Calculated properties

We ran rev-vdW-DF2 on the band of the O-H stretch of weakly hydrogen-bonded OH bonded to Si (one mode per cell) at the reacting site before the step La-O-H* + Hf(NMe2)4 → La-O-Hf(NMe2)3* + HNMe2 (earlier: LaCp3 binds at O-H and loses Cp as CpH, then H2O replaces the grafted group's Cp with OH, releasing CpH (twice)) on α-cristobalite SiO₂(101) surface with 4.9 single silanol groups per nm² (cell covering 1.6 square nanometres) (remark: other bonds also changed, which the equation doesn't show) and found that its average bond length for the stretching mode is 0.976 Å.

When Ni diffusion along the Rh(111)/Al-terminated α-Al₂O₃(0001) coincidence interface (commensurate 3:1 interface supercell, rotated 30°, Al₂O₃ strained -2.2%/-2.2%) is calculated with PBEsol (remark: the same calculation in r2SCAN missed its lab check; an idealized interface; the cell's two interfaces act on each other across the thin layer), the energy of substitutional Ni above the most favourable Ni configuration there is 0.00 eV, the energy difference between the substitutional Ni–vacancy pair on Rh sites and the most stable state of Ni there is 1.04 eV and the relative energy of the Ni interstitial or interstitialcy, referenced to the most stable Ni state there is 1.54 eV.

We ran HSE06 on a Si dangling bond (backed by three Si, a centre of the Pb family) near the interface of SiO2 on Si(001) (model 3) (0.9 Å into the Si from interface 1, total charge 0, reaction: Si-F → bare Si + F in a nearby bond) (remark: one path at one site in one model; more than one step, with one saddle converged; a lower spin state wasn't relaxed; not checked against measurements) and found that its activation barrier in the forward direction is 3.10 eV and its Ea,rev is 1.32 eV.

When a Pt-for-Mg substitution in normal spinel MgAl₂O₄ is calculated with DD-RSH-CAM (remark: spin-orbit coupling matters here, and is left out; less sure for a partly filled d or f shell; the carriers may be the host's own; a charge may not be stable; the host's gap may be too wide), the transition level (3+/4+) above Ev is 0.84 eV and the transition level (3+/4+) below Ec is 8.40 eV.